Simulation summary

the gas-phase insertion reaction of SiF2 with RhCl(CO)2 giving Rh(SiClF2)(CO)2 was studied in ωB97X-D3(BJ), where its d(Rh–Cl) of the broken bond in the product equals 3.51 Å, its MBO of the broken Rh–Cl bond in the product equals 0.05, its length of the newly formed Rh–Si bond in the product equals 2.22 Å, its Mayer bond order of the product's new rhodium–silicon bond equals 1.12, its length of the newly formed Si–Cl bond in the product equals 2.05 Å and its Mayer bond order of the product's new silicon–chlorine bond equals 1.16.

a silylation intermediate (RhCl(CO)2 + Si2Cl6 → Rh(SiCl3)(CO)2 + SiCl4, gas phase) (multiplicity 1, with Rh–Cl (breaking) and Rh–Si (forming) as its only reacting bonds) was studied in ωB97X-D3(BJ), where its d(Rh–Cl) for the bond broken by the reaction equals 2.29 Å, its Rh–Cl Mayer BO (bond cleaved in the reaction) equals 0.98, its d(Si–Si) of the breaking bond equals 3.22 Å, its bond order (Mayer) of the cleaving Si–Si bond equals 0.09, its d(Rh–Si) for the bond formed by the reaction equals 2.30 Å and its Mayer bond index of the Rh-Si bond that the reaction creates equals 0.85.

RhCl(CO)2 + SiH(CH3)3 → RhH(CO)2 + SiCl(CH3)3 (gas-phase ligand exchange) was studied in ωB97X-D3(BJ), where its R_Rh–Cl (reacting bond in reactant 1) equals 2.24 Å, its Mayer bond order in reactant 1 of the Rh–Cl bond involved in the reaction equals 0.84, its first reactant's Hirshfeld charge on rhodium equals 0.27 e, its length of the silicon–hydrogen bond that reacts in the second reactant equals 1.49 Å, its Mayer's bond order for the reacting silicon-hydrogen bond in the second-listed reactant equals 0.94 and its q(Si) (Hirshfeld, second reactant) equals 0.36 e.

Within ωB97X-D3(BJ), the product complex of the gas-phase ligand exchange RhCl3 + AlI3 → RhCl2I + AlClI2 (singlet) is found to have a d(Rh–Cl) for the bond broken by the reaction of 2.55 Å, a Rh–Cl Mayer BO (bond cleaved in the reaction) of 0.41, a d(Al–I) for the bond broken by the reaction of 4.68 Å, an Al–I Mayer BO (bond cleaved in the reaction) of 0.00, a d(Rh–I) for the bond formed by the reaction of 2.50 Å and a Mayer bond index of the Rh-I bond that the reaction creates of 1.11.

Within ωB97X-D3(BJ), the gas-phase protolysis RhCl3 + CH3OH → Rh(CH3O)Cl2 + HCl (remark: a ground state's spin is unsure) is found to have a R_Rh–Cl (reacting bond in reactant 1) of 2.16 Å, a Mayer bond order in reactant 1 of the Rh–Cl bond involved in the reaction of 1.09 and a first reactant's Hirshfeld charge on rhodium of 0.47 e.

Within ωB97X-D3(BJ), the gas-phase ligand-exchange TS for RhCl(CO)2 + SiH(CH3)3 → RhH(CO)2 + SiCl(CH3)3 (step 1 of 2 along the singlet reaction coordinate) is found to have a d(Rh–Cl) for the bond broken by the reaction of 2.31 Å, a Rh–Cl Mayer BO (bond cleaved in the reaction) of 0.81, a d(Si–H) for the bond broken by the reaction of 2.06 Å, a Si–H Mayer BO (bond cleaved in the reaction) of 0.20, a d(Rh–H) for the bond formed by the reaction of 1.58 Å and a Mayer bond index of the Rh-H bond that the reaction creates of 0.73.

Within ωB97X-D3(BJ), the transition state of the gas-phase silylation RhCl(PF3)2 + Si2H6 → Rh(SiH3)(PF3)2 + SiH3Cl (singlet path, step 2 of 2) is found to have a d(Rh–Cl) for the bond broken by the reaction of 2.39 Å, a Rh–Cl Mayer BO (bond cleaved in the reaction) of 0.53, a d(Si–Si) of the breaking bond of 3.53 Å, a bond order (Mayer) of the cleaving Si–Si bond of 0.03, a d(Rh–Si) for the bond formed by the reaction of 2.40 Å and a Mayer bond index of the Rh-Si bond that the reaction creates of 0.82.

Within ωB97X-D3(BJ), the entrance complex for the RhCl2 + HCl abstraction channel of the gas-phase H + RhCl3 reaction (doublet state) is found to have a d(Rh–Cl) for the bond broken by the reaction of 2.15 Å, a Rh–Cl Mayer BO (bond cleaved in the reaction) of 1.09, a d(H–Cl) for the bond formed by the reaction of 2.61 Å and a Mayer bond index of the H-Cl bond that the reaction creates of 0.03.